{"formula": "tetragonal Au4Pt (101)", "sg": "I4/m", "case": "6.9 Å film", "xc": "DFT-r2SCAN", "average distance from each atom to its closest neighbor [Å]": 2.764, "z_max − z_min of the slab's atomic positions [Å]": 5.850, "shortest interatomic distance [Å]": 2.738}
{"formula": "monoclinic Cu6InZn6", "sg": "C2/m", "case": "neutral Cu-site vacancy (V_Cu) (site 2 of 2), 26-atom cell, from the pure elements", "xc": "DFT-r2SCAN", "energy of formation [eV]": 0.95}
{"formula": "A15 Nb3Sn", "sg": "Pm-3n", "case": "Pd-for-Sn substitution (Pd_Sn), 1 in 8", "xc": "rev-vdW-DF2", "remark": "doubtful: it includes the strain energy of another functional's geometry", "energy of substitution [eV]": -0.04}
{"formula": "triclinic AsBa2HgSb", "sg": "P-1", "case": "neutral Ba-site vacancy (V_Ba) (8-fold site), 30-atom cell, from the pure elements", "xc": "r²SCAN+D3(BJ)", "energy of formation [eV]": 4.73}